bilayer of GaSe-type GaInTe2 (Te-In-Ga-Te from the bottom) on GaSe-type GaInTe2 (Te-Ga-In-Te from the bottom) in AbbA CbbC stacking, sites labeled bottom to top, uppercase for anions and lowercase for cations / rev-vdW-DF2 (remark: not checked against measurements) / frequency of the shearing vibration between rigid layers: 12.9 1/cm / wavenumber of the rigid-layer breathing mode: 20.1 1/cm